1. Ir(111), with a quarter layer of O in fcc hollows (2×2), surface Ir atom (bonded to 9 Ir, and to F of the adsorbate; 1.3 Å below the adsorbate-free surface's top heavy atom) beside intact adsorbed BF3, coverage 0.98 per nm²: r2SCAN+rVV10 (remark: a bond of the surface opens) lower end of the Ir–Ir bond-length range 2.66 angstrom, largest bond length d(Ir–Ir) 2.74 angstrom, Ir–F(ads) bond length 2.13 angstrom